monoclinic Ga$_2$O$_3$, Hf-O pair (Hf$_{Ga}$–O$_{i}$), charge 0, spin 1/2, on the Ga site with 6 O at a mean 2.00 Å, about C1 symmetry, nucleus: O with 3 Ga at 1.81 to 1.96 Å, 4.41 Å from the atom with the most spin; PBEsol on HSE06 geometries (remark: this charge is never the stable one); ¹⁷O isotropic hyperfine coupling constant -16.3 MHz; ¹⁷O anisotropic HFCC A$_{aniso}$ (A∥ = A$_{iso}$ + 2A_aniso) -6.59 MHz; ¹⁷O C$_Q$ 6.21 MHz; atomic spin population (Voronoi partitioning) 0.039 electrons